crystal, case, functional, remark, result
diamond(001)-2×1 with H on all other surface sites, "reaction BH2* → BH* + H* (decomposition of an adsorbed fragment; the group's H moves to a surface C atom that is bonded to its site) at the two atoms of one dimer (C-BH2 and bare C), 1.01 nm² supercell", r2SCAN+rVV10, the surface rearranged as it relaxed, Bader charge of the reacting C atom at the transition state -0.19 e; Bader charge of the reacting B atom at the transition state 1.62 e; Bader charge of the reacting H atom at the transition state -0.35 e
α-cristobalite SiO2(101) with 4.9 single silanols per nm², "etch step (*CH2)SiF(CH3)2 + HCl(g) → *CH3 + SiClF(CH3)2(g) (HCl breaking the last Si-C back bond), 1.63 nm² cell", r2SCAN+rVV10, charges from the smooth valence density, Bader charge of the reacting C atom at the transition state -1.25 e; Bader charge of the reacting Si atom at the transition state 2.83 e; Bader charge of the reacting Cl atom at the transition state -0.66 e; Bader charge of the reacting H atom at the transition state 0.24 e